DFT results

| Crystal | Case | Theory | Remark | Smallest of the three pseudocubic lattice parameters [angstrom] | Median of the three pseudocubic lattice parameters [angstrom] | Long-axis lattice parameter of the pseudocubic cell [angstrom] |
|---|---|---|---|---|---|---|
| Mg:HfO2 in the antipolar Pbca phase, 3.12 cation% Mg, with compensating V_O on 1.56% of O sites | coherent with the (001) plane of the polar phase at -2% biaxial strain, in its own most stable orientation, one SQS supercell (Hf31MgO63) | r2SCAN+rVV10 | not checked against measurements | 4.915 | 5.118 | 5.224 |
| magnesium-doped Hf0.5Zr0.5O2, monoclinic P21/c polymorph, 3.12% cation-site substitution, 1.56% of O sites vacant as compensation | coherent with the (111) plane of the polar phase at -1% biaxial strain, in its own most stable orientation, one SQS supercell (Zr16Hf15MgO63) | r2SCAN+rVV10 | not checked against measurements; the monoclinic phase is strongly distorted | 5.055 | 5.163 | 5.359 |
| P21/c ZrO2 with 3.12% of the cations replaced by Sc and 3.12% by Nb | fully relaxed, single Zr30ScNbO64 SQS | DFT-r2SCAN | not checked against measurements | 5.146 | 5.217 | 5.325 |
| antipolar orthorhombic (Pbca) HfO2 with Y on 6.25% of the cation sites and Nb on 6.25% of the cation sites | stress-free, one quasi-random Hf28Y2Nb2O64 cell | r2SCAN+rVV10 | not checked against measurements | 5.003 | 5.060 | 5.226 |
| t-phase HfO2 (space group P42/nmc) with 6.25 cation% Ce | coherent with the (111) plane of the polar phase at -3% biaxial strain, in its own most stable orientation, one SQS supercell (Hf30Ce2O64) | DFT-PBEsol | not checked against measurements; the tetragonal cell is distorted, and is tetragonal only on average | 5.130 | 5.137 | 5.265 |
| Lu-doped tetragonal (P42/nmc) HfO2 with Lu on 18.8% of cation sites and compensating vacancies on 4.69% of O sites | fully relaxed, single Hf26Lu6O61 SQS | DFT-r2SCAN | not checked against measurements; the tetragonal cell is distorted, and is tetragonal only on average; nearer to cubic than to tetragonal | 5.110 | 5.114 | 5.115 |
| antipolar orthorhombic (Pbca) Hf0.5Zr0.5O2 with Nb on 12.5% of the cation sites and charge-compensating vacancies on 3.12% of the cation sites | fully relaxed, single Zr14Hf13Nb4O64 SQS | r2SCAN+rVV10 | not checked against measurements | 4.985 | 5.054 | 5.231 |
| antipolar orthorhombic (Pbca) Hf0.5Zr0.5O2 with La on 3.12% of the cation sites, Y on 3.12% of the cation sites and compensating vacancies on 1.56% of the O sites | stress-free, one quasi-random Hf15Zr15LaYO63 cell | DFT-PBEsol | not checked against measurements | 5.024 | 5.092 | 5.252 |
| Er-doped tetragonal (P42/nmc) ZrO2 with Er on 6.25% of cation sites and compensating vacancies on 1.56% of O sites | fully relaxed, single Zr30Er2O63 SQS | DFT (LDA) | not checked against measurements | 5.044 | 5.051 | 5.095 |
| antipolar orthorhombic (Pbca) HfO2 with Lu on 12.5% of the cation sites and Ta on 12.5% of the cation sites | stress-free, one quasi-random Hf24Lu4Ta4O64 cell | DFT (LDA) | not checked against measurements | 4.954 | 5.010 | 5.178 |
| (Mg, Ta)-codoped t-ZrO2 (P42/nmc) with dopants on 3.12% and 6.25% of cation sites, respectively | fully relaxed, single Zr29Ta2MgO64 SQS | DFT-HSE06 | not checked against measurements | 5.064 | 5.065 | 5.207 |
| scandium-doped Hf0.5Zr0.5O2, monoclinic P21/c polymorph, 6.25% cation-site substitution, 1.56% of O sites vacant as compensation | coherent with the (111) plane of the polar phase at -2% biaxial strain, in its own most stable orientation, one SQS supercell (Hf15Zr15Sc2O63) | DFT-PBEsol | not checked against measurements; the monoclinic phase is strongly distorted | 5.044 | 5.140 | 5.322 |
| thulium-doped HfO2, monoclinic P21/c polymorph, 12.5% cation-site substitution, 3.12% of O sites vacant as compensation | fully relaxed, single Hf28Tm4O62 SQS | DFT-PBEsol | not checked against measurements | 5.142 | 5.188 | 5.298 |
| La-doped tetragonal (P42/nmc) ZrO2 with La on 6.25% of cation sites and compensating vacancies on 1.56% of O sites | coherent with the (111) plane of the polar phase at +3% biaxial strain, in its own most stable orientation, one SQS supercell (Zr30La2O63) | DFT-PBEsol | not checked against measurements; the tetragonal cell is distorted, and is tetragonal only on average | 5.158 | 5.175 | 5.274 |
| monoclinic (P21/c) ZrO2 with Y on 12.5% and Ce on 6.25% of cation sites and compensating vacancies on 3.12% of O sites | fully relaxed, single Zr26Y4Ce2O62 SQS | DFT-HSE06 | not checked against measurements | 5.223 | 5.225 | 5.382 |
| beryllium-doped ZrO2, monoclinic P21/c polymorph, 3.12% cation-site substitution, 1.56% of O sites vacant as compensation | coherent with the (001) plane of the polar phase at 0% biaxial strain, in its own most stable orientation, one SQS supercell (Zr31BeO63) | DFT-PBEsol | not checked against measurements | 5.069 | 5.253 | 5.282 |
| HfO2 in the centrosymmetric orthorhombic Pbcn structure with yttrium substituting for 3.12% of the cations and fluorine for 1.56% of the anions | fully relaxed, single Hf31YO63F SQS | DFT-PBEsol | not checked against measurements | 4.918 | 5.210 | 5.716 |
| monoclinic (P21/c) Hf0.5Zr0.5O2 with Ta on 6.25% of the cation sites and N on 3.12% of the anion sites | stress-free, one quasi-random Hf15Zr15Ta2O62N2 cell | r2SCAN+rVV10 | not checked against measurements | 5.106 | 5.189 | 5.285 |
| HfO2 in the antipolar Pbca structure, dual-substituted on the cation sublattice with 6.25% Ca and 6.25% Mo | fully relaxed, single Hf28Ca2Mo2O64 SQS | r2SCAN+rVV10 | not checked against measurements | 4.999 | 5.060 | 5.219 |
| monoclinic (P21/c) ZrO2 with Al on 6.25% and Ce on 3.12% of cation sites and compensating vacancies on 1.56% of O sites | fully relaxed, single Zr29Al2CeO63 SQS | DFT-HSE06 | not checked against measurements | 5.147 | 5.176 | 5.307 |
| t-phase Hf0.5Zr0.5O2 (space group P42/nmc) with 6.25 cation% Ti | coherent with the (111) plane of the polar phase at +2% biaxial strain, in its own most stable orientation, one SQS supercell (Hf15Zr15Ti2O64) | r2SCAN+rVV10 | not checked against measurements; the tetragonal cell is distorted, and is tetragonal only on average | 5.050 | 5.103 | 5.235 |
| monoclinic (P21/c) ZrO2 with Sc on 6.25% of the cation sites and compensating vacancies on 1.56% of the O sites | clamped to the polar phase's (001) plane at +2% biaxial strain, in its own lowest orientation, one quasi-random Zr30Sc2O63 cell | r2SCAN+rVV10 | not checked against measurements | 5.155 | 5.161 | 5.365 |
| Y-doped tetragonal (P42/nmc) HfO2 with Y on 6.25% of cation sites and compensating vacancies on 1.56% of O sites | coherent with the (001) plane of the polar phase at 0% biaxial strain, in its own most stable orientation, one SQS supercell (Hf30Y2O63) | DFT (LDA) | not checked against measurements; the tetragonal cell is distorted, and is tetragonal only on average | 4.993 | 5.032 | 5.194 |
| non-polar orthorhombic (Pbcn) HfO2 with uncompensated vacancies on 1.56% of the O sites | Hf32O63 supercell, cell shape and volume relaxed to zero stress | DFT-PBEsol | not checked against measurements | 4.914 | 5.191 | 5.695 |